We ran RPBE on r2SCAN geometries on Co impurity in orthorhombic ZrSi2 (zirconium disilicide) (Cmcm, No. 63) (element-rich limits at μi = μi(pure element) or where a vacancy formation energy reaches zero, other compounds neglected) (remark: the same calculation in r2SCAN missed its lab check) and found that its equilibrium activation energy of diffusion by Zr vacancies, from its most stable site (Zr-rich) is 9.61 eV, its equilibrium activation energy of diffusion by Si vacancies, from its most stable site (Zr-rich) is 2.10 eV, its equilibrium activation energy of diffusion by Zr vacancies, from its most stable site (Si-rich) is 6.29 eV and its equilibrium activation energy of diffusion by Si vacancies, from its most stable site (Si-rich) is 3.76 eV.

We ran PBEsol on r2SCAN geometries on K impurity in cubic ZrN (zirconium(III) nitride) (Fm-3m, No. 225) (element-rich limits at μi = μi(pure element) or where a vacancy formation energy reaches zero, other compounds neglected) (remark: the same calculation in r2SCAN missed its lab check) and found that its equilibrium activation energy of diffusion by Zr vacancies, from its most stable site (Zr-rich) is 7.17 eV and its equilibrium activation energy of diffusion by Zr vacancies, from its most stable site (N-rich) is 4.19 eV.

When Na impurity in hexagonal ZrB2 (zirconium boride) (P6/mmm, No. 191) (element-rich limits at μi = μi(pure element) or where a vacancy formation energy reaches zero, other compounds neglected) is calculated with r2SCAN (remark: this method missed its lab check; may not be converged with the cell's size; this route is in doubt), the equilibrium activation energy of diffusion by Zr vacancies, from its most stable site (Zr-rich) is 10.62 eV and the equilibrium activation energy of diffusion by Zr vacancies, from its most stable site (B-rich) is 7.42 eV.

When Sb impurity in cubic ZrC (zirconium(IV) carbide) (Fm-3m, No. 225) (element-rich limits at μi = μi(pure element) or where a vacancy formation energy reaches zero, other compounds neglected) is calculated with r2SCAN (remark: this method missed its lab check; this route is in doubt), the equilibrium activation energy of diffusion by Zr vacancies, from its most stable site (Zr-rich) is 11.57 eV and the equilibrium activation energy of diffusion by Zr vacancies, from its most stable site (C-rich) is 8.83 eV.